Compound  Space group  Case  Theory  Result
NbW2Mo8  C2/m  (100) surface, 11.2 Å film  hybrid DFT (HSE06)  electronic density of states near the Fermi level (within about 0.2 eV) 0.531 states/eV per atom
tetragonal intermetallic SrMg2Y  P4/mmm  (110) facet, slab thickness = 11.1 Å  DFT (r2SCAN)  electronic density of states near the Fermi level (within about 0.2 eV) 0.944 states/eV per atom
monoclinic Sc6BiSe3 (scandium bismuth selenide)  P21/m  (010) facet, slab thickness = 7.7 Å  optB88-vdW  electronic density of states near the Fermi level (within about 0.2 eV) 1.167 states/eV per atom
MoCo2  P63/mmc  (10-10) surface, 12.0 Å film  DFT (PBEsol)  electronic density of states near the Fermi level (within about 0.2 eV) 1.403 states/eV per atom; spin polarisation near the Fermi level -3.80 %; max. atomic spin moment m_s 1.161 μB
orthorhombic intermetallic V4WRu  Cmmm  (100) facet, slab thickness = 8.4 Å  DFT (r2SCAN)  electronic density of states near the Fermi level (within about 0.2 eV) 0.857 states/eV per atom
orthorhombic intermetallic AuGa  Pnma  -  DFT (PBEsol)  electronic density of states near the Fermi level (within about 0.2 eV) 0.224 states/eV per atom
trigonal TaWMo2C4 (tantalum tungsten molybdenum carbide)  P3m1  -  r2SCAN+SOC  electronic density of states near the Fermi level (within about 0.2 eV) 0.318 states/eV per atom
intermetallic Ti3Ni  -  (001) surface slab, film thickness ~8 Å  v2-sregTM  electronic density of states near the Fermi level (within about 0.2 eV) 1.434 states/eV per atom